an isolated slab with 6 metal-atom layers built from bulk P21/c HfO2 in the (001) orientation (p(2×1) cell, clean slab) was studied in r2SCAN+rVV10 (remark: not checked against measurements; the k-mesh can miss a band edge), where its ionisation potential averaged over the two faces equals 7.40 eV, its mean electron affinity of the two faces equals 3.22 eV and its theoretical bandgap energy (counting any surface states) equals 4.2 eV.
a freestanding (110)-oriented tetragonal Hf0.5Zr0.5O2 (P42/nmc) thin film with a thickness of 8 cation layers (indices in the a, b, c = 3.6, 3.6, 5.2 Å setting, Hf/Zr alternating plane by plane, after adsorption of 2 H2O per side per 26 Å² cell) was studied in r2SCAN+rVV10 (remark: the same calculation in HSE06 missed its lab check; it may have no barrier to the lower form; sensitive to the arrangement of H; only metastable; the k-mesh can miss a band edge), where its depth of the bulk valence band maximum below the average of the two surface vacuum levels equals 6.03 eV.